Simulation summary

An O atom (bonded to 1 In, 1 Ga and 1 Zn at 1.84 to 2.11 Å) in underdense amorphous InGaZnO4 of density 5.24 g/cm³ (quenched sample no. 1, free of defects) was studied in LAK on r2SCAN geometries (remark: such values missed their lab check; a learned potential made the glass), where its C_Q (e²qQ/h) of ¹⁷O equals 4.44 MHz.